DFT results

K3RbSeTe4 (Imm2)
functional: PBE0
remark: doubtful: it includes the strain energy of another functional's geometry
energy relative to the R3m order: -0.302 meV/atom

Al2NP (Ima2)
functional: revPBE+D3(BJ)
remark: doubtful: it includes the strain energy of another functional's geometry
energy relative to the R3m order: -29.58 meV/atom

Zn2SSe (Ima2)
functional: DFT (PBEsol)
energy relative to the R3m order: -1.317 meV/atom

InGaSb2 (F-43m)
functional: HSEsol
remark: doubtful: it includes the strain energy of another functional's geometry
energy relative to the R3m order: 0.557 meV/atom